First-principles data

- shorted capacitor of polar (Pca21) Hf0.5Zr0.5O2 (001) on Ti-ended TiN(111) and under Ta(110), 8 cation planes thick, ordered alloy, rock-salt TiN and bcc Ta strained to fit the film, abrupt single-domain model, polarization counted from cubic fluorite, polarized toward the top interface, planes counted from the interface that the polarization points away from: r2SCAN+rVV10 (remark: not checked against measurements) average cation Bader charge in cation layer 7 2.66 e, average cation Bader charge in cation layer 8 2.21 e
- an extra Ni atom in amorphous In2O3, charge -1, Fermi level at mid-gap, mean over cells' lowest sites: DFT-r2SCAN (remark: not checked against measurements; a learned potential made the glass; charge or spin leaves the guest in some cells) solution energy with bulk nickel as the reference state 0.94 eV, solution energy relative to a free Ni atom -3.65 eV
- a-In-Ga-O (cation ratio In:Ga = 1:5), O atom (bonded to 1 In and 2 Ga; 3.34 Å from the defect) at an O vacancy (charge 0; the missing O was bonded to 3 Ga; nearest metals Ga at 1.5 Å, Ga at 1.8 Å, Ga at 2.4 Å, Ga at 2.9 Å and In at 3.6 Å): DFT-r2SCAN (remark: not checked against measurements; a learned potential made the glass; with the core hole its sign may differ) initial-state chemical shift of the O 1s binding energy from its mean in the defect-free film 0.25 eV, initial-state ΔBE(O 1s) vs. the same atom without the defect 0.05 eV
- B/RuAl(110) (Al–Ru-terminated surface), most favorable site, 1.3 B atoms nm⁻²: rev-vdW-DF2 vertical position of B above the clean surface's outermost atoms 1.20 Å, shortest B–Ru distance 1.95 Å, partial charge on B from Bader analysis -0.17 e
- an N dangling bond (backed by two Ga and one Al) with added F near the interface of Si3N4 on the polar faces of Al0.25Ga0.75N, 1.0 Å into the Al0.25Ga0.75N from interface 2, the N face, (000-1), of Al0.25Ga0.75N against Si3N4: HISS (remark: one site in one model; the defect moves or rebonds away from this site; the site was built around H, so may be tight; a lower structure may be missing; the passivant doesn't stay bonded at the defect; its depth differs with its charge; not checked against measurements) E_pass (vs. F2 molecules, EF at Al0.25Ga0.75N midgap, exothermic if negative) -2.77 eV, ΔE_pass for HF → 1/2 H2 passivation (exothermic < 0), EF at midgap of Al0.25Ga0.75N 0.27 eV
- 10-cation-layer free-standing (001) slab of α-PbO2-structured SnO2 (Pbcn), indices defined for lattice constants 4.7, 5.7, 5.2 Å, nothing adsorbed: r2SCAN+rVV10 (remark: not checked against measurements; the k-mesh can miss a band edge) ionisation energy (mean of both faces) 7.54 eV, electron affinity referenced to the mean vacuum level of the two surfaces 6.26 eV, calculated bandgap (counting any surface states) 1.3 eV
- S-decorated O vacancy near the interface of amorphous Al2O3 on amorphous SiO2, in the amorphous Al2O3, 0.6 Å away from interface 1: DFT-r2SCAN (remark: one site in one model; a metastable level in HSE06; the glass itself may hold the carrier; the same calculation in HSE06 missed its lab check) E(+1/0) − EV, with EV of amorphous Al2O3 0.51 eV
- a-InGaZnO4 at a low density of 5.53 g/cm³, mean spectrum of 64 random O atoms, pristine, broadened by 1 eV, energies aligned to the experimental peak of ZnO: r2SCAN with half a core hole (remark: such values missed their lab check; a learned potential made the glass) leading-edge position of the O K-edge XAS at σ_abs = 0.25 Mb 531.90 eV, O K-edge XAS centroid (528–548 eV) 538.86 eV, E_peak of the O K-edge absorption (single peak) 536.7 eV
- tetragonal SrTiO3 (I4/mcm), vacancy of Ti, net spin 0 μB at charge -2 and 1 μB at charge -3, in a metastable form at charge -2: DFT-HSE06 (remark: one charge is never the lowest (negative U); one vibration describes it poorly; depends on the cell's size; may include a distortion of the host itself; such barriers missed their lab check, and real ones can be far lower) classical hole capture barrier at charge -3 from the configuration coordinate diagram 0.35 eV
- amorphous AlOF, ligand transfer F* + AlCl2(CH3) → Cl* + AlFCl(CH3), which hands Cl to a top Al atom (originally bonded to 4 F and 2 O), 1.39 nm² surface cell: r2SCAN+rVV10 (remark: this method missed its lab check on barriers; a lower path may exist; a more strongly bound state lies off this path; one site of one small amorphous model; the barrier may be largely the molecule's release from another site; the starting site has a lower form) effective barrier including desorption, defined as the largest rise from any state to a later state 1.83 eV
- rhenium (P63/mmc), Na diffusion via vacancies, substitutional on the Re site, paired with V_Re: DFT-r2SCAN (remark: not checked against measurements) barrier to migration parallel to the (001) plane 1.60 eV, upper limit on the migration energy for diffusion in all three dimensions 1.75 eV, highest transition-state energy among the impurity hops, referenced to the ground-state impurity–vacancy complex 0.29 eV, solute–vacancy binding enthalpy at 0 K (positive when the pair is bound) 0.46 eV
- gas-phase product complex Ta(N(CH3)2)4(HCOO)·HN(CH3)2 from the protonolysis Ta(N(CH3)2)5 + HCOOH, singlet state: PBE0-D3(BJ)//ωB97X-D3(BJ) (remark: not checked against measurements) enthalpy minus the summed enthalpies of the isolated reactants, all at 298 K -132.4 kJ mol⁻¹
- the gas-phase dissociation CoCp(CO)(NCMe) → CoCp(NCMe) + CO, NCMe: acetonitrile: ωB97M-V//ωB97X-D3(BJ) (remark: not checked against measurements; the double hybrid and the other functionals disagree; a ground state's spin is unsure) bond dissociation energy at 0 K 0.74 eV
- perovskite-type BaZrO3 in which tantalum replaces 1 of the zirconium atoms and nitrogen replaces 1 of the oxygen atoms in 8 formula units, most favorable arrangement found, cell and ions relaxed, space group P4, referred to pseudo-cubic axes a ≤ b ≤ c: PBEsol on r2SCAN+rVV10 geometries (remark: not checked against measurements; its symmetry isn't settled) site-averaged aa component of the Ba Born effective charge tensor 2.77 e, avg. Ba Born effective charge (BEC, bb component) 2.77 e, mean cc component of the Born effective charge tensor of Ba 2.71 e, site-averaged aa component of the Zr Born effective charge tensor 6.19 e, avg. Zr Born effective charge (BEC, bb component) 6.19 e, mean cc component of the Born effective charge tensor of Zr 6.26 e
- cobalt (P63/mmc), tensile axis ∥ [0001], all other σij = 0: DFT-PBEsol (remark: past the first instability in PBEsol) true stress at 12.5% elongation 33.6 GPa, true stress at 15% elongation 36.7 GPa, true stress at 17.5% elongation 38.8 GPa, true stress at 20% elongation 40.1 GPa, true stress at 22.5% elongation 40.6 GPa, true stress at 25% elongation 40.8 GPa
- F on O's site in a stack of monoclinic HfO2(010) between TiN(001) electrodes with 7.5 more O per nm², 4.5 Å from the electrode's outer plane at interface 1, in the monoclinic HfO2, at a site bonded to 3 Hf, 9.4×10¹³ per cm²: DFT-HSE06 (remark: one site in one model; includes a wider rearrangement of the stack; only its sign was checked against measurements) shift of the metal/oxide barrier for electrons (positive toward higher effective work function) -0.30 eV
- hafnon (hafnium silicate), Si–Al complex (Si_Hf–Al_Si), charge -2, spin 1/2, about C1 symmetry, nucleus: Hf with 8 O at 2.07 to 2.25 Å, 3.15 Å from the atom with the most spin: PBEsol on HSE06 geometries (remark: the isotropic part lacks core polarization) Hf-177 isotropic HFCC 6.18 MHz, axial part (A∥ − A_iso)/2 of the ¹⁷⁷Hf hyperfine tensor 0.32 MHz
- 4H-SiC (P63mc), Be on Si's site next to Mg on Si's site, 4H polytype, charge -2, on the Si site with 4 C at 1.88 to 1.89 Å, atom: Be with 4 C at 1.77 to 2.11 Å, part of the defect: HSE06 ΔSCF on r2SCAN geometries (remark: such values missed their lab check, which had only other elements; the ground state's spin is unsure) Be 1s core-level shift with respect to Be_Si in the -2 charge state 0.31 eV
- Pb-substituted In2O3 (Ia-3, 6.25% of the In sublattice, dopant concentration 1.9×10²¹ cm⁻³), periodically repeated neutral dopants, site with 6 O neighbors and point symmetry 2, r2SCAN lattice constants of the pristine host, no SOC: DFT-r2SCAN (remark: not checked against measurements; another form is close in energy, and other methods may prefer it; its carriers are neither clearly free nor bound) valence-band shift ΔEv relative to the undoped crystal, aligned at the host cores -0.051 eV, Bloch spectral weight of the VB edge 99 %, percentage contribution of lead to the valence band maximum (VBM) 0.4 %, Ev(minority spin) − Ev(majority spin) 0.009 eV
- clean GaAs(001)-c(4×4)β surface, reaction GeH4(g) → GeH3* + H* (dissociative adsorption) at the two atoms of one dimer (bare As and bare As), middle dimer in its block, cell area 1.28 nm²: r2SCAN+rVV10 (remark: not checked against measurements; other bonds change too) reaction energy with the separated reactants as the zero of energy, to the product 0.55 eV
- AlN in the P63mc structure containing 6.7×10²⁰ sulfur impurities per cubic centimeter on 1.39% of the nitrogen lattice positions, dopants neutral and periodically arranged, cell fixed at undoped r2SCAN, Wyckoff site symmetry m, no SOC: TASK on r2SCAN geometries (remark: not checked against measurements) calculated band gap of the pristine host 5.874 eV
- Mg on the Ni site at the (011) twin boundary in MnP-type NiSi, 1.51 solutes per nm² of boundary: DFT-r2SCAN shortest Mg-Si contact 2.51 Å, shortest Mg-Ni contact 2.54 Å, Mg solute Bader net charge 1.60 e, expansion normal to the boundary relative to the clean boundary 0.12 Å
- non-crystalline In–Ga–Zn oxide with [In]:[Ga]:[Zn] = 2:3:1, O atom (bonded to 1 In, 1 Ga and 1 Zn; to 1 In, 1 Ga and 2 Zn without the defect; 3.98 Å from the defect) at interstitial H (charge +1; as a hydroxyl; nearest metals Ga at 2.5 Å, Zn at 2.6 Å, Zn at 2.8 Å, In at 2.9 Å and In at 2.9 Å): DFT-r2SCAN (remark: not checked against measurements; a learned potential made the glass; without the cell's charged background, about 0.2 eV higher per unit of positive charge; with the core hole its sign may differ) initial-state chemical shift of the O 1s binding energy from its mean in the defect-free film -0.36 eV, initial-state ΔBE(O 1s) vs. the same atom without the defect -0.22 eV
- entrance-channel complex of the gas-phase Ta(CH3)3Cl2 + CH3OH → Ta(CH3O)(CH3)3Cl + HCl protolysis, singlet state: ωB97X-D3(BJ) ΔS with respect to the free reactants at 298 K and 1 bar -158.4 J/(mol K), overall charge on the first reactant's atoms by Hirshfeld (stockholder) partitioning -0.18 e